Calculated properties

## slab model of the orthorhombic Pca21 HfO2 (011) surface (free-standing, 8 cation layers), [001] polar axis, 1×2 in-plane cell, 1 OH⁻ per 74 Å² cell bound to the positive side, each balanced by one H⁺ bound to the negative side
r2SCAN+rVV10 results
remark: not checked against measurements; sensitive to the arrangement of H; the k-mesh can miss a band edge
ionization energy at the positive polar face: 6.20 eV
ionisation potential at the negatively polarised face: 6.58 eV
calculated energy gap (counting any surface states): 3.96 eV

## unsupported 8-cation-layer Hf0.5Zr0.5O2 (011) slab cleaved from the monoclinic P21/c phase, hafnium and zirconium occupying alternate planes, 3 NH3 added to each face of the 38 Å² cell
one-shot HSE06 on r2SCAN+rVV10 orbitals and geometries results
remark: this method missed its lab check; sensitive to the arrangement of H; the k-mesh can miss a band edge
ionisation potential from the bulk valence band maximum at the higher-vacuum-level face: 5.18 eV
bulk-referenced ionization potential on the side with the lower vacuum level: 5.12 eV

## unsupported 6-cation-layer ZrO2 (010) slab cleaved from the monoclinic P21/c phase, 2 N substituted for 3 O, 1× per 27 Å² surface cell on each side
one-shot HSE06 on r2SCAN+rVV10 orbitals and geometries results
remark: this method missed its lab check; the k-mesh can miss a band edge
ionisation energy from the bulk band edge (mean of both faces): 6.86 eV